Calculated properties

Formula; Symmetry; Functional; Result
Mg16 Ni1 P16 Sr7; Cm; r2SCANh; "max. atomic moment 1.46 Bohr magnetons; μ0M 0.00 T; FM stabilisation energy against the most favourable competing order -5 meV per magnetic atom"
Ge1 O6 Sr1 Te1; P312; HSE06; "calculated minimum vertical gap between the valence and conduction bands 5.43 eV; density 5.25 g/cm3"